Calculated properties

When trigonal Mn<sub>3</sub>NbZn<sub>8</sub> (P3m1) (P = 15 GPa) is calculated with vdW-DF2, the calculated band-gap energy is 0.00 eV.

When cubic ordered CoSi<sub>1.5</sub>Ge<sub>0.5</sub> (Pn-3m) is calculated with GGA-PBEsol, the calculated band-gap energy is 0.00 eV.

In the lab, ZnS (P63mc) shows a band gap of 3.91 eV (2H, 2 K, gap at Gamma). We ran GW (G0W0@HSE06) on wurtzite zinc sulphide (P6<sub>3</sub>mc) (B4-type starting model) and found that its calculated band-gap energy is 3.89 eV.

When monoclinic ordered Sb<sub>4</sub>Se<sub>0.5</sub>S<sub>2.5</sub> (C2/m) is calculated with HSE06+D3(BJ), the calculated band-gap energy is 0.00 eV.

We ran r²SCAN on orthorhombic Lu<sub>5</sub>BiTe<sub>4</sub> (Immm) and found that its calculated band-gap energy is 0.00 eV.

We ran HSE on NbVRh6 (P-6m2) (on the lattice of NbVNi6) and found that its calculated band-gap energy is 0.00 eV.

When double perovskite NaLa<sub>2</sub>TaO<sub>6</sub> ((001) biaxial strain, ε = -1.5%) is calculated with GGA-PBEsol, the calculated band-gap energy is 4.14 eV.

When trigonal Ni<sub>2</sub>InCuSn<sub>4</sub> (P-3m1) (constrained to the Ni<sub>2</sub>PdCuSn<sub>4</sub> lattice) is calculated with HSE, the calculated band-gap energy is 0.00 eV.

Experiment gives unstrained AuIn2 (Fm-3m) a band gap of 0 eV (a metal, no gap). We ran SOGGA11 on orthorhombic AuIn<sub>2</sub> (Pnma) (under biaxial strain of +2% in the (010) plane, other dimensions fixed) and found that its calculated band-gap energy is 0.00 eV.

We ran HSE on orthorhombic Ti<sub>2</sub>NbSb (Ama2) (under biaxial strain of -2.25% in the (001) plane, other dimensions fixed) and found that its calculated band-gap energy is 0.00 eV.

We ran GAM on tetragonal Nb<sub>5</sub>W<sub>4</sub>Co (P4/mmm) ((100) biaxial strain, ε = +1.5%) (remark: not the ground state; doubtful) and found that its calculated band-gap energy is 0.00 eV.

We ran HSEsol on RbLiH2Br2Cl2 (C2) (-2.4% uniaxial strain along [010]) and found that its calculated band-gap energy is 5.55 eV.

We ran DFT-LDA on cubic TlTaO<sub>3</sub> (Fd-3m) and found that its calculated band-gap energy is 0.32 eV.

We ran HISS on Pt5Ni2 (I4/mmm) and found that its calculated band-gap energy is 0.00 eV.

When HfPtS3Te (P3m1) is calculated with HSE, the calculated band-gap energy is 0.86 eV.

We ran HSE06+D3(BJ) on Sc3InTe6 (R3m) and found that its calculated band-gap energy is 0.66 eV.